Crystal & Symmetry & Theory & Formation enthalpy [eV atom⁻¹] \\
\hline
InCuIrTi & F-43m & PBEsol & -0.34 \\